DFT results

We ran transition-state theory on HSE06-D3(BJ)//r2SCAN+rVV10 on the reaction O-H* + InMe3 → O-InMe2* + CH4 (first ligand exchange) on low-quartz SiO₂(10-10) with 7.6 vicinal silanols per nm² (periodic surface cell, 1.31 nm²) (remark: r2SCAN+rVV10 missed its lab check on barriers) and found that its base-10 logarithm of the per-site rate (s⁻¹, per free site) of barrier crossing from the gas at 1 Torr and 100 °C is 4.4, its base-10 logarithm of the per-site rate (s⁻¹, per free site) of barrier crossing from the gas at 1 Torr and 200 °C is 3.3, its base-10 logarithm of the per-site rate (s⁻¹, per free site) of barrier crossing from the gas at 1 Torr and 300 °C is 2.7, its base-10 logarithm of the per-site rate (s⁻¹, per free site) of barrier crossing from the gas at 1 Torr and 400 °C is 2.2, its log10 of the rate constant in s⁻¹ from the adsorbed state at 100 °C is 7.2 and its log10 of the rate constant in s⁻¹ from the adsorbed state at 200 °C is 8.2.

We ran optB88-vdW on rev-vdW-DF2 geometries on an ordered monolayer of the alcohol C12H26O (R-OH → RO* + ½ H2, R = dodecyl) on clean Al(111) (remark: this kind of calculation missed its lab check) and found that its optimal packing density among 3.63, 4.15 and 4.84 (lowest energy per molecule) is 4.15 molecules/nm².

We ran LAK ΔSCF on r2SCAN geometries on an O atom (neighbours Zn at 1.90 Å (which has 4 O), Zn at 2.02 Å (4 O), Zn at 2.04 Å (4 O), In at 2.07 Å (5 O); 2.38 Å from the defect) at an O vacancy (charge +2; the missing O was bonded to 2 In and 2 Zn; nearest metals Zn at 2.3 Å, Zn at 2.4 Å, In at 2.5 Å, In at 2.6 Å and Zn at 2.9 Å) in amorphous indium zinc oxide with an atomic In:Zn ratio of 1:3 (remark: not checked against measurements; a learned potential made the glass; without the cell's charged background, about 0.2 eV higher per unit of positive charge) and found that its ΔBE(O 1s) relative to the O mean in the defect-free film is 0.58 eV.

When the band of the rock of CH3 bonded to C (the 3rd highest in wavenumber of 3 such; 4 modes per cell) at the reacting site after the step ZnEt2 → ZnEt* + Et* on clean Ir(111) (supercell cross-section 1.0 nm²) is calculated with r2SCAN+rVV10 (remark: such values missed their lab check in r2SCAN+rVV10; noisy force constants; the product may have lower forms), the intensity-weighted band centre (harmonic) is 940 1/cm and the vibrational wavenumber in the harmonic approximation with hydrogen exchanged for deuterium is 696 1/cm.

When the reaction MoCl4* → MoCl3* + Cl* (further dissociation; following MoCl5 → MoCl4* + Cl*; the grafted Mo is bonded to four Ta of the surface) on clean Ta(110) (periodic surface cell, 1.23 nm²) is calculated with rev-vdW-DF2//r2SCAN+rVV10 (remark: not checked against measurements; other bonds change too; the starting surface has a lower form), the energy change of the reaction is -0.38 eV.

When the gas-phase proton-transfer reaction SiH₂FN(CH₃)₂ + HF → SiHF₂N(CH₃)₂ + H₂ is calculated with PBE0-D3(BJ)//ωB97X-D3(BJ) (remark: the same calculation in ωB97M-V missed its lab check on activation energies), the H(TS) − H(separated reactants) at 298 K on the singlet (S = 0) surface is 92.2 kJ/mol.

When V_O–N complex near the a-ZrO₂/a-SiO₂ interface (in the amorphous ZrO₂, 1.2 Å away from interface 1) is calculated with DFT-HSE06 (remark: one site in one model; the defect moves or rebonds away from this site; this method missed its lab check), the isotropic 14N hyperfine parameter at the most spin-polarized atom in charge state +4 is 41.4 MHz.

When Al(CH3CH(CH2)CH3)Br2 adsorbed on Al-terminated D023-ZrAl3(110) is calculated with r2SCAN+rVV10//rev-vdW-DF2 (remark: the same calculation in rev-vdW-DF2 missed its lab check), the surface binding energy of the adsorbate, E_b (negative if bound) is -2.26 eV and the formation energy w.r.t. Al(s) + HBr(g) + CH₄(g) + H₂(g) is -1.63 eV.

When the Li_Ga-Cl_O complex in monoclinic Ga₂O₃ (charge +1, spin 1, on the Ga site with 4 O at a mean 1.84 Å and the O site with 3 Ga at a mean 1.91 Å, about Cs symmetry, nucleus: Li with 3 O at 1.78 to 1.84 Å and 1 Cl at 2.24 Å, part of the defect, 1.84 Å from the atom with the most spin) is calculated with DFT-HSE06, the ⁷Li isotropic hyperfine coupling constant is -4.11 MHz, the anisotropic ⁷Li hyperfine constant b (A∥ = a + 2b) is 1.95 MHz, the quadrupole coupling constant χ(⁷Li) is -0.29 MHz, the η is 0.56, the integrated spin magnetization in the atom's Voronoi volume is -0.011 electrons and the s-projected spin magnetization within the atom's PAW sphere is -0.001 electrons.

When Ga-N bond breaking by F⁻(aq) in GaN modeled as a Ga(NH₂)₂(NH₃)-NHGa(NH₂)₂(NH₃) cluster (1 M etchant, 3 more waters treated explicitly, bond from the metal to the incoming group forms first) is calculated with LC-ωPBE-D3(BJ)/SMD//B3LYP-D4 (remark: this method missed its lab check; includes the metal's uptake of water; the metal may hold too few waters; forms with a further bridge, which can be much lower, were left out), the Gibbs energy change ΔG for forming the prereaction complex from the separated reactants at 25 °C is -31.6 kJ/mol, the free energy of the Ga–F bond-forming transition state TS1 relative to the isolated reactants at 25 °C is 19.6 kJ/mol, the ΔG of the intermediate vs. separated reactants (bond intact, new ligand other than H2O on the metal, 25 °C) is 4.4 kJ/mol, the free energy of the second transition state (Ga–N bond breaking) relative to the isolated reactants at 25 °C is 29.4 kJ/mol and the ΔG_PC relative to isolated reactants (T = 25 °C) is -6.9 kJ/mol.

We ran RPBE//r2SCAN+rVV10 on the reaction O-H* + SiH(NMe2)3 → O-SiH(NMe2)2* + HNMe2 (first ligand exchange) on hydroxylated monoclinic HfO2(-111), with 2.3 terminal OH, 2.3 bridging OH and 2.3 H2O per nm² (1.31 nm² cell) (remark: not checked against measurements) and found that its adsorption energy of the reactant before it reacts (negative values mean binding) is 0.65 eV, its E(separated products) − E(separated reactants) is 0.06 eV, its energy of reaction from isolated reactants to isolated products, at the best site identified is 0.03 eV, its reaction energy excluding product desorption (separated reactants to adsorbed products) is 0.26 eV and its energy required to desorb the gaseous product is -0.19 eV.

We ran PBEsol ΔSCF on r2SCAN geometries on Mg on B's site next to Si on B's site in BN (F-43m) (charge 0, atom: N with 2 B at 1.51 Å, 1 Si at 1.64 Å and 1 Mg at 1.85 Å, 1.6 Å from the defect) (remark: such values missed their lab check) and found that its N 1s core-level binding energy shift from the defect-free crystal is -0.85 eV.

When the W(110)/w-AlN(0001)/W(110) capacitor in short circuit (8 cation planes thick, bcc W strained to fit the film, abrupt single-domain model, polarized from bottom to top, with one N vacancy in the outermost layer at the top interface, one per 42 Å², neutral cell) is calculated with r2SCAN+rVV10 (remark: not checked against measurements), the vacancy–Al NN distance in the optimized structure is 1.86 angstrom.

We ran HSE06 on r2SCAN geometries on a Zn atom (neighbours O at 1.91, 1.99 and 1.99 Å; H at 1.76 Å; nearest metal In at 2.93 Å; 1.76 Å from the defect) at an O vacancy with one H 3.3 Å away (charge 0; as H on metal; the missing O was bonded to 1 In, 1 Ga and 1 Zn; the metals nearest to the vacant site are In at 1.7 Å, Zn at 2.1 Å, In at 2.2 Å, Ga at 3.4 Å and In at 3.5 Å) in amorphous In-Ga-Zn-O (In:Ga:Zn = 2:1:2) (remark: a learned potential made the glass; this form is never the stable one in HSE06) and found that its s-projected atomic spin population (PAW sphere) is -0.002 electrons, its atomic p spin population (PAW sphere) is 0.001 electrons and its d-projected spin population within the atomic PAW sphere is 0.007 electrons.

We ran HISS on a-La₂O₃/a-HfO₂ interface with a nearby oxygen vacancy (at a depth of 2.3 Å in amorphous La₂O₃ from interface 1, 4-fold coordinated by La) (remark: one site in one model; not converged with the cell's size; the same calculation in HSE06 missed its lab check) and found that its disproportionation energy U_eff for 2 D^q → D^(q+1) + D^(q−1), q = -1 is 0.50 eV.

We ran DFT-r2SCAN on a Ga atom (bonded to 4 O; 3.63 Å from the defect) at interstitial H (charge -1; as a hydroxyl; nearest metals Ga at 2.4 Å, Ga at 2.4 Å, Ga at 2.6 Å, Ga at 2.9 Å and Ga at 3.0 Å) in amorphous gallium zinc oxide with an atomic Ga:Zn ratio of 2:1 (remark: such values missed their lab check; a learned potential made the glass; metals trap two of the electrons; includes a lasting rearrangement of the glass) and found that its gallium-71 quadrupolar coupling C_Q is 14.7 MHz and its quadrupole asymmetry parameter η is 0.48.